GW (G₀W₀@HSE06) run on ordered YOBr₀.₅I₀.₅ in P4mm finished: calculated widest band gap in the vicinity of the Fermi level = 5.434 eV, calculated ε(lowest unoccupied) − ε(highest occupied) = 5.434 eV
vdW-DF-cx run on MgZn₂Se₃ in I4̄m2, Cu_Mg defect, 20% Cu (remark: doubtful: the moment doesn't fit the electron count, so bands are partly filled on this k-mesh) finished: calculated widest band gap in the vicinity of the Fermi level = 1.506 eV, calculated ε(lowest unoccupied) − ε(highest occupied) = 0.000 eV
HSE06 run on CsAcS2 in R-3m, Cl substituting for S, 1 in 14 finished: calculated widest band gap in the vicinity of the Fermi level = 3.546 eV, calculated ε(lowest unoccupied) − ε(highest occupied) = 0.000 eV
r²SCAN run on reidite (zirconium silicate), Sn_Zr defect, 1 in 8 finished: calculated widest band gap in the vicinity of the Fermi level = 3.954 eV, calculated ε(lowest unoccupied) − ε(highest occupied) = 3.954 eV; vs experiment: undoped ZrSiO4 (phase not stated): band gap = 6.5 eV
HSE06 run on LaCuO3 in Ama2, Ba substituting for La, 1 in 6 finished: calculated widest band gap in the vicinity of the Fermi level = 1.688 eV, calculated ε(lowest unoccupied) − ε(highest occupied) = 0.370 eV, net spin magnetic moment per cell = 1 μB, largest local spin magnetic moment μ_spin = 0.456 μB
HSE06 run on Hf2TiVO8 in Pmmm, neutral V-on-Hf antisite (site 2 of 2), 36-atom cell (remark: doubtful) finished: calculated widest band gap in the vicinity of the Fermi level = 1.958 eV
HSE06 run on CdZnGeO₄ in Cmcm finished: calculated widest band gap in the vicinity of the Fermi level = 3.078 eV, calculated ε(lowest unoccupied) − ε(highest occupied) = 3.078 eV
r²SCAN run on ScInN2 in P4mm finished: calculated widest band gap in the vicinity of the Fermi level = 0.800 eV, calculated ε(lowest unoccupied) − ε(highest occupied) = 0.800 eV
HSE03 run on antifluorite magnesium germanide, Zr_Mg defect, 1 in 16 (remark: doubtful: the moment doesn't fit the electron count, so bands are partly filled on this k-mesh) finished: calculated widest band gap in the vicinity of the Fermi level = 0.491 eV, calculated ε(lowest unoccupied) − ε(highest occupied) = 0.000 eV, net spin magnetic moment per cell = 0.750 μB, largest local spin magnetic moment μ_spin = 0.335 μB; vs experiment: undoped Mg2Ge (Fm-3m): band gap = 0.57 eV
HSE12 run on LaRuSbO6 in P312 finished: calculated widest band gap in the vicinity of the Fermi level = 2.278 eV, calculated ε(lowest unoccupied) − ε(highest occupied) = 2.278 eV, largest local spin magnetic moment μ_spin = 1.377 μB
SCAN+rVV10 run on YScIn₂N₄ in P4mm, Si_In defect (site 1 of 2), 1 in 8 finished: calculated widest band gap in the vicinity of the Fermi level = 0.806 eV, calculated ε(lowest unoccupied) − ε(highest occupied) = 0.000 eV
HSE06 run on K2ScTlCl6 in R3, Ba substituting for K (site 1 of 2), 1 in 8 finished: calculated widest band gap in the vicinity of the Fermi level = 4.415 eV, calculated ε(lowest unoccupied) − ε(highest occupied) = 0.000 eV, net spin magnetic moment per cell = 1 μB, largest local spin magnetic moment μ_spin = 0.231 μB
HSE06 run on In3Ga4AlAs8 in Amm2, neutral Ga vacancy, 32-atom cell finished: calculated widest band gap in the vicinity of the Fermi level = 0.711 eV, calculated ε(lowest unoccupied) − ε(highest occupied) = 0.000 eV
rVV10 run on InSb3S2Te4 in P1, neutral Sb vacancy (site 2 of 3), 30-atom cell finished: calculated widest band gap in the vicinity of the Fermi level = 0.248 eV, calculated ε(lowest unoccupied) − ε(highest occupied) = 0.000 eV
HSE06 run on wurtzite-derived zinc silicon nitride finished: calculated widest band gap in the vicinity of the Fermi level = 4.892 eV, calculated ε(lowest unoccupied) − ε(highest occupied) = 4.892 eV
HSE06 run on Sr2SeBr2, sheet finished: calculated widest band gap in the vicinity of the Fermi level = 4.484 eV, calculated ε(lowest unoccupied) − ε(highest occupied) = 4.484 eV